- Rb2ZnNiCl6 (space group P-3), Ba substituting for Rb, 1 in 6: r2SCAN meta-GGA net μ$_{spin}$ per cell 4.999 Bohr magnetons, max. atomic spin moment m$_s$ 1.398 Bohr magnetons
- Y$_2$PF$_3$ (space group Cmmm), C incorporated on the P sublattice ($\mathrm{C_{P}}$), on 1 of 4 sublattice sites: r2SCAN meta-GGA net μ$_{spin}$ per cell 1 Bohr magnetons, max. atomic spin moment m$_s$ 0.364 Bohr magnetons
- BeZnO2 (space group I-42d), Ag substituting for Zn, 1 in 10: DFT (PBE) net μ$_{spin}$ per cell 1 Bohr magnetons, max. atomic spin moment m$_s$ 0.311 Bohr magnetons
- CrSiTe$_3$ (space group R$\bar{3}$), neutral Si self-interstitial ($\mathrm{Si_{i}}$), supercell of 30 atoms: rev-vdW-DF2 (remark: doubtful: the moment doesn't fit the electron count, so bands are partly filled on this k-mesh) net μ$_{spin}$ per cell 17.75 Bohr magnetons, max. atomic spin moment m$_s$ 3.036 Bohr magnetons
- ZnMg$_3$F$_8$ (space group Pmmm), Al incorporated on the Mg sublattice ($\mathrm{Al_{Mg}}$) (site 3 of 3), on 1 of 9 sublattice sites: r2SCAN meta-GGA (remark: doubtful) net μ$_{spin}$ per cell 0.217 Bohr magnetons, max. atomic spin moment m$_s$ 0.027 Bohr magnetons
- Al$_5$GaP$_3$As$_3$ (space group P3m1), Zn incorporated on the Al sublattice ($\mathrm{Zn_{Al}}$) (site 3 of 5), on 1 of 20 sublattice sites: DFT (PBEsol) (remark: doubtful: the moment doesn't fit the electron count, so bands are partly filled on this k-mesh) net μ$_{spin}$ per cell 0.555 Bohr magnetons, max. atomic spin moment m$_s$ 0.055 Bohr magnetons
- AlY$_2$LaO$_6$ (space group R3), N incorporated on the O sublattice ($\mathrm{N_{O}}$) (next to 1 Al, 1 La and 2 Y), 8.33% N doping: PW91 net μ$_{spin}$ per cell 1 Bohr magnetons, max. atomic spin moment m$_s$ 0.728 Bohr magnetons
- Hf2Zr3O10 (space group I4/mmm), N substituting for O (site 3 of 3), 10% N: DFT (PBEsol) (remark: doubtful: the moment doesn't fit the electron count, so bands are partly filled on this k-mesh) net μ$_{spin}$ per cell 0.714 Bohr magnetons, max. atomic spin moment m$_s$ 0.383 Bohr magnetons